| compound | symmetry | case | method | result |
|---|---|---|---|---|
| Ni3TeO6 | R3 | - | LDA+U, by the generalised Bloch theorem | spin-spiral energy gain over the lowest collinear state from the generalized Bloch theorem 0.0 meV per magnetic atom |
| monoclinic AlGeBi | Pm, #6 | - | r2SCAN+rVV10 | density 6.80 g cm⁻³; energy relative to competing phases 59 meV per atom; cohesive energy 3.39 eV per atom; total DOS at the Fermi energy 0.21 per eV per atom |
| monoclinic mercury beryllium oxide (HgBeO2) | P2_1, #4 | - | r2SCAN+rVV10 | cell volume per atom 11.8 Å^3/atom |
| Sc2Ir4PtAlB2 | P4/mbm | - | r2SCAN | ΔH_f -0.96 eV per atom |
| MgV4O5 | I4/m | - | r2SCAN+U | calculated bandgap energy 2.06 eV |
| cubic strontium lead selenide (Sr3PbSe4) | Pm-3m, #221 | - | r2SCAN+rVV10 | calculated bandgap energy 1.61 eV |
| Nb6VGe | Pm-3 | (210) surface | r2SCAN | surface formation energy 2.39 J/m² |
| cubic strontium vanadium oxide (Sr3V5O12) | Ia-3d, #230 | - | r2SCAN+U | magnetic moment per atom 0.35 μB per atom |
| monoclinic magnesium iron selenide (Mg2Fe2Se5) | C2/m, #12 | - | r2SCAN+rVV10 | largest atomic magnetic moment 3.51 μ_B; saturation magnetization 0.00 T; energy gain of the FM state over the most stable alternative spin configuration -338 meV per magnetic atom |
| monoclinic iron molybdenum oxide (FeMoO3) | C2/m, #12 | transition: Curie | HSE06 fit to orders | Curie–Weiss temperature Θ_CW from a spin-model fit to HSE06 energies of magnetic orders -1563 K |
| orthorhombic cerium manganese iron boride (CeMnFeB6) | Pbam, #55 | (2 3 1) slab | r2SCAN | work function 3.77 eV |
| trigonal Sb4As2Te3 | P3m1, #156 | - | r2SCAN+rVV10 | ΔH_f -0.02 eV per atom |